Calculations on a (110)-oriented Ga4PtY surface (space group Cmcm) (slab thickness = 4.1 Å) with r2SCAN+SOC (remark: doubtful) yield a density of states within about 0.2 eV of the Fermi level of 0.445 states/eV per atom. With BEEF-vdW, we obtain for the (11-20) surface of Al4NP3 (space group R3m) (5.5 Å film) (remark: doubtful: it includes the strain energy of another functional's geometry) a surface energy of 0.83 J/m². Calculations on a (101) slab of paratellurite (TeO2) (slab thickness = 8.1 Å) with HISS (remark: doubtful: it includes the strain energy of another functional's geometry) yield a surface energy of 0.33 J/m². Calculations on a (10-10) film of Co2Ni2Cu (about 8 Å thick (on the ordered crystal's own axes)) with r2SCAN yield a calculated band gap of 0.00 eV. With PBEsol, we obtain for the neutral Va_S defect (site 1 of 4) in Zn2HgS3 (space group R3) (pure-element reservoirs, 24-atom supercell) a formation energy of 1.79 eV. With HSE06, we obtain for Y2IrNi (space group Amm2) (remark: doubtful: it includes the strain energy of another functional's geometry) a formation energy of -0.68 eV per atom. Calculations on Ag2Na4I5Cl (space group C2/m) with MACE-MPA-0 (machine-learned potential) yield a volume of 31.8 Å³ per atom. With r2SCAN, we obtain for the Mo_Cu defect (site 1 of 2) in famatinite-type Cu3SbSe4 (6.67% Mo-doped) a density of states within about 0.4 eV of the Fermi level of 0.378 states/eV per atom. With PET-OMat-S (machine-learned potential), we obtain for ScAl4As3Se3 (space group Pmm2) a volume of 26.1 Å³ per atom. With r2SCAN+D3(BJ), we obtain for the Hf_Sc defect (site 2 of 2) in Ag5Sc4Mg (space group P4/mmm) (1 of 16 replaced) a density of states within about 0.4 eV of the Fermi level of 0.759 states/eV per atom. Calculations on SnInCu6 (space group P-6m2) with PBEsol yield an elastic constant C33 of 222.2 GPa, an elastic constant C44 of 54.61 GPa, a Poisson's ratio (Hill average) of 0.350, a longitudinal speed of sound in a polycrystal of 4.455 km/s, a transverse speed of sound in a polycrystal of 2.141 km/s and an elastic Debye temperature of 299.2 K. Calculations on a (110)-oriented Al2FeSc surface (space group P4/mmm) (slab thickness = 8.3 Å) with PBEsol yield a work function of 3.94 eV. With HSE06, we obtain for the (110) surface of Hf5Mn4Ga (space group P4/mmm) (4.5 Å film) a density of states within about 0.2 eV of the Fermi level of 0.519 states/eV per atom, a spin polarisation near the Fermi level of -1.29 % and a largest spin moment on one atom of 3.898 μB. Calculations on SnNb2O6 (space group C2/m) with HSE06+BSE yield a binding energy of the lowest direct exciton of 0.391 eV, an energy of the lowest bright exciton of 2.822 eV and a refractive index at 589 nm with excitons of 2.550. Calculations on Ag2SbAsSe2 (space group Pmn2_1) with r2SCAN yield an energy of mixing from AgSbSe and AgAsSe in the Pnma structure of -5.506 meV/atom. With rVV10, we obtain for the In_Sn defect in SnSr2I6 (space group R-3m) (1 of 4 replaced) a substitution energy of 0.50 eV.